Calculations on Pb2SnS2Te (P3m1) with r2SCAN+SOC yield a formation energy of -0.4 eV/atom.
With WC, we obtain for CdZn6Se7 (R3m) (remark: doubtful: it includes the strain energy of another functional's geometry) a formation energy of -0.6 eV/atom.
Calculations on In4Se5S (Pm) with TPSS (remark: doubtful: it includes the strain energy of another functional's geometry) yield a formation energy of -0.5 eV/atom.
Calculations on MnPtF6 (R-3) with r2SCAN+rVV10 (remark: doubtful: it includes the strain energy of another functional's geometry) yield a formation energy of -2.1 eV/atom.